Computed values

Q: What does DD-r2SCAN give for an oxygen divacancy in indium gallium zinc oxide (space group P2/m) (cation-ordered cell, pair of O sites: 1 Ga + 3 In neighbours, average bond length 2.15 Å, and 1 Ga + 3 In neighbours, average bond length 2.15 Å, M = 1 μB at charge +3, M = 0 μB at charge +2) (remark: one charge is never the lowest (negative U); such values missed their lab check)?
A: The vertical emission energy for radiative capture of an electron by the defect in charge state +3 is 1.04 eV, the E_opt (vertical), electron photoionization to the conduction band from charge +2 is 3.12 eV, the E_em^vert (h⁺ capture, initial q = +2) is 0.96 eV and the Franck-Condon photoionization energy for hole release from charge +3 is 3.04 eV.